When ordered Hg₀.₅Zn₀.₅Se(100) surface (space group Pna2₁) (thickness t = 7.2 Å) is calculated with MACE-MPA-0 (machine-learned potential), the γ_surf is 0.18 J/m².
We ran HSE06 on a neutral Pt-on-Ir antisite (PtIr) in Ir₂Co₂PtAl₅ (space group C2/m) (vs. pure elements, 30 atoms/cell) (remark: doubtful: it includes the strain energy of another functional's geometry) and found that its defect formation energy is -0.04 eV.